DFT results

With LDA, we obtain for Cu2InO4 in I41/a, #88 a density of states within about 0.4 eV of the Fermi energy of 0.488 states/eV per atom and a largest on-site spin moment of 0.001 Bohr magnetons. Calculations on a neutral N monovacancy (V_N) (next to 3 Al and 1 In) in ordered In0.5Al0.5N in P3m1, #156 (36-atom simulation cell) with DD-r2SCANH yield a computed largest spacing between adjacent energy levels near the Fermi level of 2.497 eV and a computed E_gap (HOMO-LUMO) of 0.000 eV. When In0.5Al0.5N (alloy, wurtzite, P63mc) is measured, the optical gap is 2.56 eV (film, sputtered on sapphire, degenerate n-type 10^20-10^21 cm-3, Burstein-Moss shifted).